At the hybrid DFT (HSE06) level, a (100) film of FePd2Cu (~8 Å slab cut parallel to {110} of the tetragonal parent structure, with Ag occupying the outermost Cu sites) shows a work function of 4.49 eV. At the SevenNet-l3i5 (machine-learned potential) level, Al(B)⁰ in GaAlBN3 in Cc, no. 9 (36-atom supercell, referenced to the pure elements) shows a formation energy of -0.82 eV. According to DFT (r2SCAN), Sr substituting for Hf (4-fold site) in Hf3Ge2 in P4/mbm (1 in 18) has a density of states within about 0.4 eV of the Fermi level of 0.575 states/eV per atom. According to HSE06+D3(BJ), a sheet of CaSb2F12 in C2 (2 layers) has a calculated band gap of 7.35 eV. At the r2SCAN+SOC level, Y2CuTe in Cmcm, no. 63 (remark: doubtful: it includes the strain energy of another functional's geometry) shows a formation energy of -0.89 eV/atom. According to r2SCAN+D3(BJ)-ATM, V(I)⁰ (2-fold site) in Zn3PBrI2 in Pm, no. 6 (28-atom simulation cell) has a net spin moment of the cell of 1 μB and a largest spin moment on one atom of 0.228 μB. According to DFT-PBEsol, YScAl4N6 in Pm, no. 6 has a mean distance from Sc to its 6 nearest neighbours of 2.157 Å and a mean distance from Al to its 6 nearest neighbours of 2.126 Å. At the DFT-PBEsol level, ordered ZnS0.75Te0.25 in P-4m2, no. 115 shows a calculated widest gap near the Fermi level of 1.065 eV and a calculated gap between filled and empty levels of 1.065 eV. According to DFT (r2SCAN), CaAuZn3 in Cmcm, no. 63 has a formation energy of -0.41 eV/atom. According to DFT (r2SCAN), V(Rh)⁰ in Li2RhGa in F-43m, no. 216 (32-atom simulation cell) has a density of states within about 0.4 eV of the Fermi level of 0.326 states/eV per atom. According to DFT-PBEsol, the Ru2CoAl3 (10-10) surface in P-3m1, no. 164 (10.8 Å thick layer) has a work function of 4.59 eV. According to hybrid DFT (HSE06), NbCrGaC in P63mc, no. 186 (remark: doubtful: it includes the strain energy of another functional's geometry) has a formation energy of -0.09 eV/atom.